Simulation summary

[BLYP] HfNi2Si2 (hafnium nickel silicide) (I4/mmm): electronic density of states near the Fermi level (within about 0.4 eV) = 0.558 states/eV per atom
[DFT (r2SCAN)] CrMo3C2 (chromium molybdenum carbide) (Fmm2): electronic density of states near the Fermi level (within about 0.4 eV) = 0.669 states/eV per atom, Cr2C–Mo2C mixing energy (I4/mcm endmembers as reference) = 49.43 meV/atom
[hybrid DFT (HSE06)] Pt2CuAl (P4/mmm), Zn substituting for Pt, 1 in 16: electronic density of states near the Fermi level (within about 0.4 eV) = 0.168 states/eV per atom
[rev-vdW-DF2] La-Ru-Sn compound LaRuSn3 (I4mm), point defect Zn_Sn (6-fold site), substituted fraction x = 1/15: electronic density of states near the Fermi level (within about 0.4 eV) = 0.477 states/eV per atom
[HSEsol] Hf3NbTi2C6 (C2/m): electronic density of states near the Fermi level (within about 0.4 eV) = 0.142 states/eV per atom
[hybrid DFT (HSE06)] Nb5Cu4Si4 (niobium copper silicide) (I4/m), point defect Au_Cu, 25% Au-doped: electronic density of states near the Fermi level (within about 0.4 eV) = 0.259 states/eV per atom
[hybrid DFT (HSE06)] Ba6NO3F2 (C2/m), point defect K_Ba (site 2 of 2), substituted fraction x = 1/18: electronic density of states near the Fermi level (within about 0.4 eV) = 0.151 states/eV per atom
[DFT (LDA)] Ba-Mn-Pt-Sn compound Ba2MnPt3Sn4 (P-4m2): electronic density of states near the Fermi level (within about 0.4 eV) = 0.580 states/eV per atom, spin polarisation of the electronic states near the Fermi level = -5.57 %, maximum local spin moment = 3.802 μB